Simulation summary

At the rVV10 level, TiSnS3Se (Pm, no. 6) shows a formation energy from the elements of -0.86 eV atom⁻¹.
At the BEEF-vdW level, the (100) facet of CuGaAl (P4/nmm, no. 129) (22.4 Å film) (remark: doubtful: it includes the strain energy of another functional's geometry) shows a surface energy per unit area of 1.08 J/m².
At the r²SCAN level, a (101) film of RhAuIn4 (about 7 Å thick ({111} on the underlying cubic axes), with Ga for the outermost In) shows a workfunction of 4.24 eV.
According to GGA-PBEsol, Ru2Ir2Co (Immm, no. 71) has a cell parameter a of 2.659 Å, a cell length b of 3.727 Å, a unit-cell edge length c of 13.15 Å, a volumetric mass density of 16.44 g cm⁻³, a mean nearest-neighbour (NN) spacing of 2.534 Å and a mean interatomic distance between iridium and its 12 nearest neighbouring atoms of 2.672 Å.
At the r²SCAN level, Mg incorporated on the Ni sublattice (site 3 of 3) in Ba6Ni5O15 (R32, no. 155) (1 in 5) shows a calculated largest energy gap near the Fermi level of 1.355 eV and a calculated energy gap between occupied and unoccupied states of 1.355 eV.
At the r²SCAN level, a neutral Ga vacancy defect (next to 1 As and 3 P) in Ga6P5As (P2, no. 3) (24-atom cell, from the pure elements) shows a ΔEf of 4.36 eV.
At the GGA-PBEsol level, the (10-10) facet of CeSn (P63/mmc, no. 194) (3.8 Å film) shows a near-Fermi-level density of states (DOS, window half-width ≈ 0.2 eV) of 2.954 states/eV per atom.
According to HSE, the (110) facet of SrFeO2Cl (C2/m, no. 12) (10.8 Å film) (remark: not the ground state) has an EA of 2.89 eV.
At the r²SCAN level, a (110) surface slab of MnPt2Al (about 12 Å thick) (remark: not the ground state) shows a near-Fermi-level density of states (DOS, window half-width ≈ 0.2 eV) of 0.349 states/eV per atom, a spin polarization near EF of -7.38 % and a max. atomic spin moment ms of 4.472 Bohr magnetons.
According to r²SCAN, Hf2Ta3VC6 (P3m1, no. 156) has a near-Fermi-level density of states (DOS, window half-width ≈ 0.4 eV) of 0.288 states/eV per atom.
According to HSE, the (110) surface of CoNi2Cu2Al5 (P4mm) (4.1 Å film) has a magnetic moment of 0.17 μB/atom.
According to r²SCAN, KNaAg2I4 (I222, no. 23) has a volume of 38.3 Å³ per atom.
According to HSEsol, the (100) facet of Ti2Ni2Al (P4/mbm, no. 127) (10.1 Å film) has a calculated band gap of 0.00 eV.
According to HSE, the (101) facet of BaSr4Ca (P4/mmm, no. 123) (13.3 Å film) has a workfunction of 2.50 eV.
According to PET-MAD-S 1.6+D3(BJ) (machine-learned potential), Ac2S2Te (P-3m1) has an incompressibility of 48 GPa.
At the GGA-PBEsol level, Hf incorporated on the Ti sublattice in MgTiCu4 (F-43m, no. 216) (1 in 4) shows an energy of substitution of -0.49 eV.